DFT results

Sr₂MoCdO₆ (strontium molybdenum cadmium oxide) (Fm3̄m) by LDA+U => mean electron mass 2.03 m_e
CaAsO₃ (R3̄) by DFT (PBEsol) => mean electron mass 0.43 m_e
orthophosphoric acid (Cm) by HSE06+D3 => mean electron mass 0.52 m_e
C5H8F4N2O (C2/c) by rVV10 (remark: doubtful) => mean electron mass 3.18 m_e
rhombohedral perovskite BiAlO₃, (101̄0) in-plane biaxial strain of -1% by hybrid DFT (HSE06) => mean electron mass 0.35 m_e
LuAuSnS₃ (lutetium gold tin sulfide) (Cmcm) by DFT (PBEsol) => mean electron mass 0.31 m_e
Ga3Al2P4Sb (Imm2), +3% biaxial strain in the (001) plane by DFT (r2SCAN) => mean electron mass 0.22 m_e
Zn₆S₅Te (R3) by DFT (PBEsol) => mean electron mass 0.16 m_e
10H-SiC (P3m1) by GLLB-SC => mean electron mass 0.48 m_e; vs expt.: SiC (α, wurtzite, P63mc): electron mass 0.6 m_e
Cu₂MgSiSSe₃ (Cm) by PBEsol+U => mean electron mass 0.16 m_e
C₈H₈OS₂ (P1̄), (001) in-plane biaxial strain of +1.5% by r2SCAN+D3(BJ)-ATM => mean electron mass 5.23 m_e
scandium dioxide (C2/m), (001) in-plane biaxial strain of +1.2% by hybrid DFT (HSE06) (remark: doubtful: the k-points may have missed a band edge, or a crossing of bands) => mean electron mass 1.40 m_e